{"compound": "α-quartz SiO2(0001) with a geminal silanol density of 9.7 × 10^14 OH/cm²", "system": "etch step (*O)2Si(OH)2 + HF(g) + MeOH(g) → (*O)2SiF(OH) + CH3OH(g) + H2O(g) (HF replacing OH, with MeOH as the proton's relay), periodic surface cell, 1.44 nm² in area", "method": "r²SCAN+rVV10", "remark": "this method missed its lab check on barriers", "forward activation barrier starting from the adsorbed reactant [eV]": 0.64, "energy of the transition state relative to the isolated reactants [eV]": -0.56, "reverse activation barrier relative to the adsorbed products [eV]": 0.51, "maximum energy climb along the path through desorption, from any state to a later one [eV]": 1.19}
{"compound": "c-AsB", "system": "H_i, net magnetization 1 μB (q = 0), 0 μB (q = -1), metastable geometry for q = 0", "method": "HSE", "remark": "such energies were too low in their lab check", "vertical emission energy for radiative electron capture at charge state 0 [eV]": 0.69, "vertical photoionization energy for electron emission from charge state -1 [eV]": 1.39, "vertical PL energy, valence band hole captured by the defect at q = -1 [eV]": 0.44, "vertical absorption energy for exciting a valence band electron to the defect at charge 0 [eV]": 1.13}
{"compound": "cubic BN", "system": "B_N, charge +3, spin 1/2, about C1 symmetry, nucleus: B with 3 N at 1.48 to 1.60 Å and 1 B at 1.67 Å, 1.67 Å from the atom with the most spin", "method": "r²SCAN on HSE06 geometries", "remark": "this charge is never the stable one; in a test radical the isotropic part was over 25% off the all-electron value", "¹¹B isotropic HFCC [MHz]": 43.9, "dipolar hyperfine coupling T of ¹¹B (A∥ = a_iso + 2T) [MHz]": 12.5}
{"compound": "AbA–BcB stacking of bilayer WSSe with its S-W-Se sheets in S-to-S contact", "system": "under +2% biaxial strain, stacking listed bottom to top, anions in uppercase", "method": "rev-vdW-DF2", "remark": "not checked against measurements; sensitive to the choice of valence shells", "interlayer gap Δz between the interfacial atomic planes [Å]": 2.983}
{"compound": "amorphous In-Ga mixed oxide with a molar In-to-Ga ratio of 1:2", "system": "O atom (of a hydroxyl; neighbours Ga at 2.09 Å (which has 5 O), In at 2.23 Å (5 O), In at 2.35 Å (6 O); H at 1.007 Å; 1.01 Å from the defect) at interstitial H (charge +1; as a hydroxyl; nearest metals Ga at 2.3 Å, In at 2.4 Å, In at 2.6 Å, Ga at 2.7 Å and In at 2.9 Å), broadened by 1 eV, energy scale aligned to the experimental peak of ZnO", "method": "r²SCAN with half a core hole", "remark": "such values missed their lab check; a learned potential made the glass", "photon energy at which the O K-edge absorption cross section first reaches 0.25 Mb [eV]": 533.04, "E_centroid (O K-edge XAS, 528–548 eV) [eV]": 540.18, "position of the 1st of 4 absorption peaks at the O K edge [eV]": 534.3, "O K-edge absorption peak energy (2nd of 4 peaks) [eV]": 536.1, "O K-edge XANES peak position (peak 3 of 4) [eV]": 540.1, "E_peak (O K-edge XAS, peak 4 of 4) [eV]": 542.8}
{"compound": "Mo-site-doped 2H-MoS2 (P63/mmc) with an atomic ratio Os/(Mo + Os) of 4.17% (7.7×10²⁰ cm⁻³)", "system": "bulk layered crystal, periodic neutral dopants, undoped r2SCAN+rVV10 lattice, site symmetry mm2, no SOC", "method": "TASK on r²SCAN+rVV10 geometries", "remark": "not checked against measurements", "energy of the lowest VBM-derived level in the doped crystal relative to the undoped VBM [eV]": -0.076, "spectral weight w of the lowest-lying state split from the VB edge [%]": 87, "shift of the second-lowest VBM sublevel (doped − undoped) [eV]": 0.219, "spectral weight w of the second-lowest-lying state split from the VB edge [%]": 10}
{"compound": "AlGaSb2", "space_group": "P-4m2", "system": "Ni_Al, alloy with ordered site occupancies", "method": "r²SCAN+rVV10", "no. of unpaired e⁻ (charge 0)": 3, "no. of unpaired e⁻ (charge -1)": 2, "no. of unpaired e⁻ (charge -2)": 1, "local magnetic moment on the Ni atom in charge state 0, within its PAW sphere [Bohr magnetons]": 1.07, "local magnetic moment on the Ni atom in charge state -1, within its PAW sphere [Bohr magnetons]": 0.95, "local magnetic moment on the Ni atom in charge state -2, within its PAW sphere [Bohr magnetons]": 0.59}
{"compound": "AlFI2 on Al-terminated Ni2Al3(10-11)", "method": "rev-vdW-DF2", "minimum Al(ads)-Al(surf) bond distance [Å]": 2.53, "nearest-neighbour I_ads–Al_surf distance [Å]": 2.78, "d_Al–F of the adsorbed species [Å]": 1.67, "d_Al–I of the adsorbed species [Å]": 2.74}
{"compound": "AlIr", "space_group": "Pm-3m", "system": "vacancy-mediated migration of Ru, Ru substituting for Al together with an Al vacancy as the initial state, whose lowest-energy solute-vacancy complex places Ru on an Ir site", "method": "RPBE on r²SCAN geometries", "remark": "the same calculation in r2SCAN missed its lab check; an upper bound", "activation energy for diffusion with a frozen-in vacancy concentration [eV]": 1.82}
{"compound": "rutile GeO2", "space_group": "P4_2/mnm", "system": "Os_Ge, charge 0, spin 1, about D2h symmetry, nucleus: Ge with 6 O at 1.86 to 1.93 Å, 2.93 Å from the atom with the most spin, mean of 2 alike", "method": "r²SCAN on HSE06 geometries", "remark": "the isotropic part lacks core polarization", "⁷³Ge Fermi contact hyperfine interaction [MHz]": 5.43, "b(⁷³Ge) (hyperfine tensor with A∥ = a + 2b) [MHz]": 0.09}
{"compound": "HfO2 on InGa3Zn2O8 (both amorphous)", "system": "O atom (bonded to 3 Ga at 1.86 to 1.87 Å; 2.9 Å from the defect's centre; 3.3 Å into the amorphous InGa3Zn2O8 from the interface) at an O vacancy with added F (charge +1; 1.1 Å into the amorphous InGa3Zn2O8 from the interface) in a stack", "method": "PBEsol ΔSCF on HSE06 geometries", "remark": "atoms' shifts narrowly missed their lab check; one small model of the interface; includes a wider rearrangement of the stack", "O 1s chemical shift from the average binding energy in the bulk-like region of the amorphous InGa3Zn2O8 in the absence of the defect [eV]": 0.75, "initial-state O 1s CLS vs. the mean line of the defect-free a-InGa3Zn2O8 interior [eV]": 0.47, "O 1s final-state shift, referenced to the mean peak position in the interior of the pristine amorphous InGa3Zn2O8 [eV]": 0.28}
{"compound": "amorphous In-Ga-Zn-O (In:Ga:Zn = 2:1:2)", "system": "O vacancy holding one H (charge 0; as H on metal; the missing O was bonded to 1 In and 3 Zn; nearest metals Zn at 1.8 Å, Zn at 2.3 Å, Zn at 2.3 Å, In at 3.1 Å and Zn at 3.6 Å)", "method": "LAK on r²SCAN geometries", "remark": "not checked against measurements; a learned potential made the glass; this form is never the stable one in HSE06", "standard deviation σ of the entire In, Ga and H hyperfine pattern in ESR [mT]": 574.5, "square root of the second central moment of the full EPR spectrum due to In, Ga and H hyperfine interactions without the nucleus contributing most [mT]": 7.1, "fractional spin participation ratio in a supercell of approximately 160 atoms": 0.034}
{"compound": "bare Rh(111) surface", "system": "C atom (bonded to O and Co, and to Rh of the surface; one of 3 alike) of intact adsorbed Co(CO)3(NO), surface coverage 1.01 nm⁻²", "method": "PBEsol ΔSCF on r²SCAN+rVV10 geometries", "remark": "not checked against measurements; at best metastable, as a reacted form is lower", "C 1s BE shift (adsorbate-free surface WF added, ref. C bound to O and Co in Co(CO)3(NO) gas) [eV]": -2.68}
{"compound": "4H-SiC", "space_group": "P63mc", "system": "P on C's site next to a vacancy of Si, 4H polytype, charge -3, on the Si site with 4 C at 1.88 to 1.89 Å and the C site with 4 Si at 1.89 Å, atom: Si with 3 C at 1.88 to 1.91 Å and 1 P at 2.18 Å, 2.2 Å from the defect", "method": "HSE06 ΔSCF on r²SCAN geometries", "remark": "such values missed their lab check; the frozen core may make Si's shifts 10 to 20% too large", "ΔE_B(Si 2p) relative to the same site in the perfect lattice [eV]": -1.37, "Si 2p binding energy minus its site-averaged value in the defect-free lattice [eV]": -1.35}
{"compound": "amorphous In-Zn mixed oxide with a molar In-to-Zn ratio of 5:1", "system": "O atom (bonded to 3 In; 3.36 Å from the defect) at interstitial H (charge -1; as a hydroxyl; nearest metals In at 2.5 Å, In at 2.5 Å, In at 2.6 Å, In at 2.9 Å and In at 2.9 Å)", "method": "r²SCAN", "remark": "such values missed their lab check; a learned potential made the glass; the structure isn't a minimum in HSE06; it may ionize in a larger cell; metals trap two of the electrons, and in HSE06 such forms are almost never as stable as charge +1; includes a lasting rearrangement of the glass", "¹⁷O quadrupolar coupling constant C_Q [MHz]": 5.55, "quadrupolar asymmetry parameter η_Q": 0.67}
{"compound": "monoclinic ZrO2", "space_group": "P21/c", "system": "Rh on Zr's site, charge +1, spin 1, about C1 symmetry, nucleus: O with 4 Zr at 2.14 to 2.29 Å, 3.71 Å from the atom with the most spin", "method": "PBEsol on HSE06 geometries", "¹⁷O isotropic hyperfine coupling constant [MHz]": -2.12, "¹⁷O dipolar hyperfine coupling T (A∥ = a_iso + 2T) [MHz]": -1.40, "¹⁷O quadrupole coupling constant [MHz]": -0.86, "integrated spin magnetization in the atom's Voronoi volume [electrons]": 0.019}